Calculated properties

Formula, Space group, Case, Functional, Remark, Result
FeCoNi, Imm2, -1% uniaxial strain along [100], PBEsol, -, cell length a 2.418 Å; unit-cell parameter b 3.538 Å; lattice parameter c 7.446 Å; theoretical density 9.046 g/cm3; average nearest-neighbor distance ⟨d_NN⟩ 2.418 Å; min. Co–1NN distance 2.418 Å
MgZnO2, P-4m2, +0.5% biaxial strain in the (001) plane, rigid-ion Morse (force field), -, E_strained − E_unstrained 0.119 meV atom⁻¹; average in-plane stress (tensile positive) 0.321 GPa
Ta6PtAl, Pm-3, -, MACE-MPA-0 (machine-learned potential), without LO-TO splitting, highest Γ-point phonon frequency 167 cm^-1
ordered InSb0.75P0.25, P-43m, on the lattice of In4As3P, PBE, -, calculated E_g 0.22 eV
Tb2Gd3Hg3, P63/mcm, -, PBE+U, -, V/N 29.0 A^3/atom
Pt3NiAl4, R3, "+2% uniaxial strain along [1-100], other dimensions held", EAM (force field), -, E_strained − E_unstrained 2.517 meV atom⁻¹; uniaxial stress (tension positive) 2.657 GPa
Sc3GaAs4, P3m1, -, HSE06, "doubtful: the k-points may have missed a band edge, or a crossing of bands", calculated smallest valence-to-conduction band gap at the same k-point 0.385 eV
YGa2AlN4, P-42m, -, HSE06@PBE, -, calculated E_g 2.68 eV
MgGePBi, R3m, "+1.6% uniaxial strain along [1-100], other dimensions held", PBE+SOC, -, mean magnitude of the group velocity on the Fermi surface 7.806 10⁵ m/s
ZrTa2Mo3C6, P2/m, -, PET-MAD-S 1.6 (machine-learned potential), -, incompressibility 268 GPa
TaWMoSi6, Cm, -, SevenNet-0 (machine-learned potential), -, formation enthalpy -0.46 eV atom⁻¹
clausthalite (lead(II) selenide), -, started as Pnma, LDA, doubtful: it includes the strain energy of another functional's geometry, energy difference ΔE vs. the rock salt (B1) structure 2.53 meV atom⁻¹